First-principles data

* molybdenum phosphide in P-6m2, (0001) surface plane, top layer a half-occupied layer of P, then Mo: DFT-r2SCAN surface energy 2.55 J/m2
* silver fluorosulfate in P2_1, O on the F site, site 2a: 0.26 0.12 0.53: r2SCAN with HSE06 band edges (remark: further charges may be stable) zero-phonon transition energy for electron capture by the q = 0 defect 2.41 eV, relaxation energy E_rel (electron capture, initial charge 0) 1.17 eV, avg. phonon energy (e⁻ capture at q = 0) 67 meV, classical nonradiative multiphonon (NMP) barrier for electron capture in charge state 0 0.33 eV, emission maximum assuming radiative electron capture by a center of charge 0 1.25 eV, FWHM at 300 K of the luminescence from electron capture by a centre of charge 0 0.71 eV
* Sr3MnN3 in P6_3/m, (10-10) surface plane, top layer Sr, then N and Sr: DFT-r2SCAN WF 2.52 eV
* K2LiInAs2 in Cmce, In on the Li site: r2SCAN+rVV10 with HSE06 band edges (remark: further charges may be stable) ZPL position for hole capture by a center of charge +1 1.14 eV, relaxation energy for hole capture in charge state +1 0.27 eV, mean phonon energy ħω for hole capture at q = +1 20 meV, lower bound on the electron–phonon coupling strength (Huang–Rhys S) for hole capture at defect charge +1 13.5, classical nonradiative hole-trapping barrier (defect charge +1 before capture) 0.71 eV, luminescence peak if a centre of charge +1 captures a hole radiatively 0.87 eV
* monoclinic HfO2 in P21/c, La on Hf's site next to Sn on Hf's site: DFT-r2SCAN lowest energy found relative to the nearest-neighbour configuration for defects 4.54 Å apart in charge state -1 0.18 eV
* brownmillerite Sr2In2O5 in Ima2, In on Sr's site, in the growth that favours it most: r2SCAN with HSE06 band edges formation energy (EF = Eg/2) 0.60 eV
* monoclinic zirconium dioxide, complex formed by Cl incorporated on the O sublattice and N incorporated on the O sublattice: DFT-HSE06 (remark: at or just beyond a band edge in HSE06) transition level ε(-/2-) measured from the VBM 5.21 eV, transition level ε(-/2-) measured down from the CBM 0.00 eV
* W3MoSe8 in P-6m2: r2SCAN+rVV10 energy above the ground-state hull 1 meV/atom, cohesive energy (E_coh) 5.05 eV per atom, mass density 8.57 g/cm³, heat of formation with spin-orbit effects included -0.630 eV per atom
* majindeite (Mg2Mo3O8), Li incorporated on the Mg sublattice, 2b position, fractional coordinates 1/3, 2/3, 0: r2SCAN with HSE06 band edges (remark: further charges may be stable) number of unpaired electrons in the 0 charge state 1, number of unpaired electrons in the -1 charge state 0.00
* Ti3VC2 in Imma, (011) surface plane, top layer C, then 2 Ti: DFT-r2SCAN surface energy 3.13 J/m2
* barium tetratitanate in Pmmn, H interstitial: DD-RSH-CAM PL FWHM (300 K, hole capture, initial charge 0) 0.79 eV
* FeRuO4 in P2_1/c: DFT-r2SCAN magnetic moment 0.00 Bohr magnetons per atom
* α-titanium nitride iodide in Pmmn, N on the I site, at the chemical potentials of the host's decomposition phases: r2SCAN+rVV10 with HSE06 band edges (remark: further charges may be stable) defect formation energy ΔHD,q (q = 0, EF = EV) 2.44 eV, defect formation energy ΔHD,q (q = -2, EF = EV) 3.01 eV
* HgBeSe2 in Pna2_1, Be vacancy: r2SCAN with HSE06 band edges FWHM at 300 K of the luminescence from electron capture by a centre of charge -1 0.38 eV
* MgCdTe2 in Cm, Mg vacancy, site 2a: 0.25 0 0.75: r2SCAN+rVV10 with HSE06 band edges (remark: further charges may be stable) FWHM at 300 K of the luminescence from electron capture by a centre of charge -1 0.31 eV
* C2H2F3KO4S in P21/c, (100) surface, ending in F over F and H, from the bulk band edges: DFT-HSE06 electron affinity χ 0.29 eV